Simulation summary

We ran HSE06 hybrid DFT on a Mg–Sn defect pair (Mg<sub>Hf</sub>–Sn<sub>Hf</sub>) in monoclinic hafnium oxide [P2<sub>1</sub>/c, #14] (minimum-energy configuration at every charge state) (remark: not checked against measurements) and found that its ΔE^f (q = 0, hydrostatic, ΔV/V<sub>0</sub> = -1.5%) is -8 meV, its ΔE^f (q = 0, hydrostatic, ΔV/V<sub>0</sub> = +1.5%) is 24 meV, its change in defect formation energy at -2% biaxial strain in the (001) plane for charge state 0 is -130 meV, its change in defect formation energy at +2% biaxial strain in the (001) plane for charge state 0 is 30 meV, its formation energy relative to the unstrained crystal at -1% strain under [100] uniaxial stress, defect charge 0 is 15 meV and its formation energy relative to the unstrained crystal at +1% strain under [100] uniaxial stress, defect charge 0 is -12 meV. When a Cd–Mg defect pair (Cd<sub>Ga</sub>–Mg<sub>Ga</sub>) in wurtzite gallium nitride [P6<sub>3</sub>mc, #186] (minimum-energy configuration at every charge state) is calculated with HSE06 hybrid DFT (remark: not checked against measurements), the ΔE^f (q = 0, hydrostatic, ΔV/V<sub>0</sub> = -1.5%) is 222 meV, the ΔE^f (q = 0, hydrostatic, ΔV/V<sub>0</sub> = +1.5%) is -220 meV, the change in defect formation energy at -2% biaxial strain in the (001) plane for charge state 0 is 501 meV, the change in defect formation energy at +2% biaxial strain in the (001) plane for charge state 0 is -545 meV, the change in defect formation energy at -1% strain under uniaxial stress along [100] for charge state 0, most favorable orientation is 60 meV and the change in defect formation energy at +1% strain under uniaxial stress along [100] for charge state 0, most favorable orientation is -127 meV.